DFT results

We ran r2SCAN+rVV10 on a film of Fm-3m aluminum(111) on I41/amd thorium silicate (100) and found that its minimum distance across the interface d_min is 1.87 Å and its interfacial dipole energy is 0.676 eV.
We ran r2SCAN+rVV10 on a film of Fm-3m gold(111) on Fm-3m manganese selenide (100) and found that its minimum distance across the interface d_min is 2.77 Å and its interfacial dipole energy is 0.910 eV.
When Fd-3m YNi2(100) on P63mc GaN(10-10) is calculated with r2SCAN+rVV10, the minimum distance across the interface d_min is 2.17 Å and the interfacial dipole energy is -1.64 eV.
We ran r2SCAN+rVV10 on a film of Fm-3m platinum(111) on Pnma BiCuS2(001) and found that its minimum distance across the interface d_min is 2.31 Å and its interfacial dipole energy is 0.789 eV.
We ran r2SCAN+rVV10 on Fm-3m CoSi2(110) on P63/m Nb3Te4(10-10), fit 2 and found that its minimum distance across the interface d_min is 2.49 Å.
We ran r2SCAN+rVV10 on P42/m PdS(110) on P6222 CrSi2(10-10) and found that its minimum distance across the interface d_min is 2.24 Å.
When Fm-3m Al(110) on P2/c YTaO4(001), fit 4 is calculated with r2SCAN+rVV10, the minimum distance across the interface d_min is 1.82 Å and the interfacial dipole energy is 0.338 eV.
When a film of Fm-3m gold(100) on P4/nmm lanthanum oxybromide (001) is calculated with r2SCAN+rVV10, the minimum distance across the interface d_min is 2.98 Å and the interfacial dipole energy is 0.862 eV.
When a film of Fm-3m platinum(100) on Pnma calcium scandate (100) is calculated with r2SCAN+rVV10, the minimum distance across the interface d_min is 2.05 Å and the interfacial dipole energy is 2.54 eV.
When a film of Pm-3m LaPd3(100) on F-43m cadmium selenide (110), coincidence cell 2 is calculated with r2SCAN+rVV10, the minimum distance across the interface d_min is 2.53 Å and the interfacial dipole energy is 0.0502 eV.
We ran r2SCAN+rVV10 on a film of P63/mmc potassium bismuthide (0001) on Fd-3m silicon(111) and found that its minimum distance across the interface d_min is 2.71 Å.
We ran r2SCAN+rVV10 on a film of Fm-3m zirconium nitride (100) on Pna21 cadmium diphosphide (010) and found that its minimum distance across the interface d_min is 2.67 Å and its interfacial dipole energy is -1.16 eV.
We ran r2SCAN+rVV10 on a film of Fm-3m cobalt(110) on P21/c lanthanum oxyorthosilicate (100) and found that its minimum distance across the interface d_min is 2.01 Å and its interfacial dipole energy is 2.59 eV.
We ran r2SCAN+rVV10 on a film of Fm-3m cobalt disilicide (111) on I4/mmm bismuth oxyselenide (101) and found that its minimum distance across the interface d_min is 1.67 Å and its interfacial dipole energy is 1.60 eV.
When a film of P6322 nickel nitride (11-21) on P41212 tellurium dioxide (100) is calculated with r2SCAN+rVV10, the minimum distance across the interface d_min is 1.90 Å and the interfacial dipole energy is 1.01 eV.
We ran r2SCAN+rVV10 on a film of P-3m1 tantalum hemicarbide (10-10) on R-3m copper indium oxide (01-12) and found that its minimum distance across the interface d_min is 1.90 Å and its interfacial dipole energy is -0.258 eV.
We ran r2SCAN+rVV10 on I41md NbAs(101) on P63cm YInO3(11-20) and found that its minimum distance across the interface d_min is 1.79 Å and its interfacial dipole energy is 1.02 eV.
When Fm-3m Al(110) on R-3m Ba3V2O8(01-12), fit 3 is calculated with r2SCAN+rVV10, the minimum distance across the interface d_min is 1.83 Å and the interfacial dipole energy is 2.24 eV.
When a film of Fm-3m copper(111) on Fm-3m magnesium germanide (111) is calculated with r2SCAN+rVV10, the minimum distance across the interface d_min is 2.55 Å and the interfacial dipole energy is 1.98 eV.
When a film of Pm-3m VIr3(111) on C2/c niobium pentoxide (100) is calculated with r2SCAN+rVV10, the minimum distance across the interface d_min is 1.87 Å and the interfacial dipole energy is -0.201 eV.
We ran r2SCAN+rVV10 on a film of Pbcn dimolybdenum carbide (101) on P3121 tellurium(10-10) and found that its minimum distance across the interface d_min is 2.63 Å and its interfacial dipole energy is -0.559 eV.
We ran r2SCAN+rVV10 on a film of Pm-3m ruthenium aluminide (100) on I-42d silver gallium sulfide (101) and found that its minimum distance across the interface d_min is 2.24 Å and its interfacial dipole energy is -0.841 eV.
We ran r2SCAN+rVV10 on a film of R-3m arsenic(0001) on P-3m1 magnesium bromide (0001) and found that its minimum distance across the interface d_min is 3.89 Å and its interfacial dipole energy is 0.221 eV.
We ran r2SCAN+rVV10 on a film of P63/mmc zinc(0001) on I-42d silver indium telluride (110) and found that its minimum distance across the interface d_min is 2.72 Å and its interfacial dipole energy is -0.575 eV.